{"formula": "reaction of HF in water that breaks the Si-O bond of Si(C₂H₅)(CH₃)₂-OSiH₃ (cluster model of a silylated oxide or low-k film)", "case": "microsolvated by 3 extra waters, 1 mol/L etchant, associative route, not the most favorable path found", "xc": "LC-ωPBE-D3(BJ)/SMD//B3LYP-D4", "remark": "this method missed its lab check", "ΔG‡(25 °C, largest rise from reactants or any earlier minimum) [kJ mol⁻¹]": 114.8}
{"formula": "AlN(101̄0) (clean surface)", "case": "surface N atom (bonded to 3 Al, and to Hf of the adsorbate; level with the adsorbate-free surface's top heavy atom) beside reacted Hf(NEtMe)4 (split into C9H24HfN3 (on Al and N) and C3H8N (on Al)), adsorption density 0.59 nm⁻²", "xc": "PBEsol ΔSCF on r²SCAN+rVV10 geometries", "remark": "its lab check passed, but had no case like this; other products may be lower", "binding energy E_b of the nitrogen 1s level with respect to the vacuum level of the surface without adsorbates (calibrated to one measured line) [eV]": 401.20, "E_B(N 1s) − E_B(substrate N 1s) [eV]": -0.15}
{"formula": "clean (010) face of orthorhombic NiSi (Pnma, shortest axis b)", "case": "Cl atom (bonded to Si of the surface) of reacted WCl5 (split into Cl4W (on Ni and Si) and Cl (on Si)), adsorption density 0.89 nm⁻²", "xc": "r²SCAN ΔSCF on r²SCAN+rVV10 geometries", "remark": "not checked against measurements; the thin slab distorts; the surface is metastable, as it has a lower form; other products may be lower", "Cl 2p3/2 binding energy shift relative to Cl bonded to H in gas-phase HCl (work function of the adsorbate-free surface added) [eV]": -4.14, "Cl 2p3/2 BE shift, initial-state part (adsorbate-free surface WF added, reference: Cl bonded to H in gas-phase HCl) [eV]": -0.35, "Cl 2p3/2 BE shift due to final-state effects, referenced to Cl bound to H in HCl vapor (WF of the adsorbate-free surface added to the BE) [eV]": -3.79}
{"formula": "homogeneous gas-phase protolytic reaction between BHBr₂ and H₂ producing BH₂Br and HBr", "xc": "ωB97X-D3(BJ)", "B-H bond length in the first product (bond formed by the reaction) [angstrom]": 1.19, "MBO of the newly formed B–H bond in product 1": 0.98, "B Hirshfeld charge (first product) [e]": 0.15, "d(H–Br) of the new bond in the second product [angstrom]": 1.42, "H-Br Mayer BO (bond formed, product 2)": 0.99}
{"formula": "TaN", "sg": "P6̄m2, No. 187", "case": "Au(Ta)", "xc": "optB86b-vdW on r²SCAN geometries", "remark": "not checked against measurements", "dissolution energy of Au with elemental bulk Au and Ta as reference states [eV]": 5.59}
{"formula": "B diffusion along the Σ11 (332)[1-10] symmetric tilt grain boundary in bcc W", "xc": "DFT-PBEsol", "remark": "the same calculation in r2SCAN missed its lab check", "ΔE for moving the solute from its most stable bulk W site to the segregation site (negative = downhill) [eV]": -2.93}
{"formula": "Sn adatom on free-standing 1L 1H-WSe₂ with a V_W + 3V_Se defect complex of adjacent sites, cut from the upper face", "xc": "r²SCAN+rVV10", "remark": "this method missed its lab check", "energy at the most stable site relative to bulk Sn [eV]": 0.23}
{"formula": "SiC", "sg": "P6₃mc, No. 186", "case": "recoiling C atom, 4H polytype, PKA on one of the inequivalent sites with 4 Si nearest neighbors, 192-atom supercell at 0 K, recoil away from a bonded neighbor about 3° off that bond axis, 68° from the closest bond direction, 112° from the c axis, impact parameter 1.6 Å with the Si atom 3.2 Å ahead", "xc": "r²SCAN molecular dynamics", "max. PKA displacement (E_PKA = 11.9 eV) [angstrom]": 1.63, "max. PKA displacement (E_PKA = 14.3 eV) [angstrom]": 1.85, "max. PKA displacement (E_PKA = 17.2 eV) [angstrom]": 3.03, "max. PKA displacement (E_PKA = 20.6 eV) [angstrom]": 4.27, "max. PKA displacement (E_PKA = 22.6 eV) [angstrom]": 6.03, "max. PKA displacement (E_PKA = 24.8 eV) [angstrom]": 5.65}
{"formula": "a Si vacancy with added 4 H near the interface of pseudomorphic Si0.75Ge0.25 on Si(001)", "case": "3.4 Å into the Si from interface 1", "xc": "DFT (r2SCAN)", "remark": "one site in one model; a nearby site is lower; a lower state of another sort isn't counted; not checked against measurements", "binding energy (positive if bound) relative to 4 separate atoms of interstitial H 6.8 Å into the Si (Fermi level at the VBM of Si0.75Ge0.25) [eV]": 8.20}
{"formula": "Al₃Os₂", "sg": "I4/mmm, No. 139", "case": "free-standing 2.12 nm thick (001) film, 15-atomic-layer slab, both surfaces Al-terminated, unrelaxed spacing of 1.26 Å to the subsurface Os layer, T = 300 K, transport along [110]", "xc": "PBEsol + non-self-consistent spin-orbit coupling on rescaled r²SCAN geometries", "remark": "not checked against measurements", "ballistic conductance per unit width for a Fermi level shift of -0.2 eV [G₀/nm]": 21.3, "ballistic conductance per unit width for a Fermi level shift of -0.1 eV [G₀/nm]": 17.0, "ballistic conductance per unit width for a Fermi level shift of +0.1 eV [G₀/nm]": 12.1, "ballistic conductance per unit width for a Fermi level shift of +0.2 eV [G₀/nm]": 10.3}
{"formula": "reaction Co(iPr-dad)2* → Co(iPr-dad)* + iPr-dad* on Co/Si-terminated CoSi(100) precovered with 3.8 I per nm²", "case": "1.56 nm² cell, iPr-dad: 1,4-diisopropyl-1,4-diazabutadiene", "xc": "optB88-vdW//rev-vdW-DF2", "remark": "the same calculation in rev-vdW-DF2 missed its lab check on clean surfaces' barriers; the barrier may be too high, as the path starts above the reactants' lowest state; the search may have missed a lower arrangement of the layer; a lower path may have been missed; any barrier to entering the layer is left out; DFT didn't follow the whole path", "apparent activation energy relative to the gas-phase reactant [eV]": -1.09}
{"formula": "Si₂Cl₆–ScSi(010) adsorption system (scandium/silicon surface termination, Miller indices in the c < a < b setting)", "xc": "rev-vdW-DF2", "remark": "some starts fell apart, so it may be short-lived", "shortest Cl–Sc bond length between adsorbate and surface [angstrom]": 2.49, "shortest Si–Sc bond length between adsorbate and surface [angstrom]": 2.98, "longest Cl-Si bond length in the adsorbate [angstrom]": 2.52, "adsorbate Si–Si bond length [angstrom]": 2.44}
{"formula": "Mg_5 on monolayer h-BN", "case": "lowest-energy 2D structure, lying flat", "xc": "r²SCAN+rVV10", "shortest Mg-Mg bond length in the cluster [angstrom]": 3.20, "nearest-neighbour distance to surface N [angstrom]": 3.56, "overall charge state of the cluster from Bader charge analysis [e]": 0.21, "net Hirshfeld spin moment of the cluster [μ_B]": 0.0, "cluster adhesion energy referenced to the unrelaxed gas-phase cluster in its supported shape (positive means bound) [eV]": 0.73}
{"formula": "indium gallium oxide (amorphous, 1 In per 5 Ga)", "case": "Ga atom (bonded to 4 O; 3.79 Å from the defect) at an O vacancy (charge +2; the missing O was bonded to 3 Ga; nearest metals Ga at 1.8 Å, Ga at 1.9 Å, Ga at 3.3 Å, Ga at 3.5 Å and Ga at 3.6 Å)", "xc": "DFT (r2SCAN)", "remark": "such values missed their lab check; a learned potential made the glass; includes a lasting rearrangement of the glass", "⁷¹Ga C_Q [MHz]": 24.0, "electric field gradient asymmetry parameter": 0.70}
{"formula": "adsorbate-free β-Mo₂N(001)", "case": "etch step *NH + HBr(g) → Br (on 3 Mo) + *NH-H (HBr splitting its H-Br bond; once the site has reacted with 1 HBr), 1.44 nm² slab cell", "xc": "r²SCAN+rVV10", "remark": "r2SCAN+rVV10's magnetism here may be an artefact; the surface is metastable, as it has a lower form", "r(N–H) for the newly formed bond, product [angstrom]": 1.02}
{"formula": "amorphous In-Ga-Zn oxide (In:Ga:Zn = 3:1:1)", "case": "O atom (bonded to 2 In and 1 Ga; 2.73 Å from the defect) at an O vacancy with one H 2.7 Å away (charge -1; as H on metal; the missing O was bonded to 4 In; the metals nearest to the vacant site are In at 1.9 Å, In at 2.3 Å, In at 2.6 Å, In at 2.7 Å and In at 2.8 Å)", "xc": "DFT (r2SCAN)", "remark": "such values missed their lab check; a learned potential made the glass; it may ionize in a larger cell; metals trap two of the electrons, and in HSE06 such forms are almost never as stable as charge +1", "¹⁷O quadrupole coupling constant (C_Q) [MHz]": 5.59, "electric field gradient asymmetry parameter": 0.15}